r²SCAN+U gives orthorhombic ZnMnO$_{3}$ (space group #62) a shortest Mn–O distance of 1.88 Å and a shortest Zn–O distance of 2.01 Å.

r²SCAN+U gives monoclinic CuFe$_{3}$(PO$_{4}$)$_{4}$ (space group #6) a shortest P–O distance of 1.51 Å, a shortest Cu–O distance of 1.91 Å and a shortest Fe–O distance of 1.91 Å.

r2SCAN meta-GGA predicts that cubic Sr$_{3}$Ir$_{4}$In$_{4}$ (space group #217) has a shortest Ir–In distance of 2.59 Å and a shortest Sr–In distance of 3.36 Å.

r2SCAN meta-GGA predicts that monoclinic NiPd$_{2}$Se$_{4}$ (space group #12) has a shortest Ni–Se distance of 2.42 Å and a shortest Pd–Se distance of 2.53 Å.